{"compound": "wurtzite AlN with La on 16.7% of the cation sites", "system": "(0001) film at +2% biaxial strain, one quasi-random Al40La8N48 cell", "method": "DFT-LDA", "remark": "the same calculation in r2SCAN+rVV10 missed its lab check", "ε_∞,⊥": 5.58, "ε_∞ parallel to c": 5.67}